DFT results

Formula & Theory & E$_{surf}$ [J/m2] \\
\hline
cubic dititanium carbide(311) surface & r2SCAN & 2.63 \\